Simulation summary

optB88-vdW on rev-vdW-DF2 geometries run on bare NiAl(110), ordered monolayer of the thiol C6H6S (R-SH → RS* + ½ H2, R = phenyl) (remark: this kind of calculation missed its lab check) finished: most favorable packing density by energy per molecule (3.46 or 4.33) = 3.46 molecules/nm²